r2SCAN+rVV10 run on Pb4BaSe5 [I4/m] finished: modulus of elasticity in shear = 24 GPa, E-modulus = 62 GPa
r2SCAN+rVV10 run on Ba3AsN [Pnma] finished: modulus of elasticity in shear = 19 GPa, E-modulus = 50 GPa
r2SCAN meta-GGA run on PaCsO3 [Pm-3m] finished: modulus of elasticity in shear = 73 GPa, E-modulus = 187 GPa
r2SCAN+D4 run on pilsenite (Bi4Te3) [R-3m] finished: modulus of elasticity in shear = 20 GPa, E-modulus = 51 GPa